Within DFT (r2SCAN), Y5Rh2Zn (space group I4/mcm) is found to have a formation enthalpy of -0.57 eV atom⁻¹. CuMnO3F (space group C2/m, monoclinic) was studied in r2SCAN+U, where its on-site magnetic moment m_Cu equals 0.13 Bohr magnetons and its on-site magnetic moment m_Mn equals 2.59 Bohr magnetons.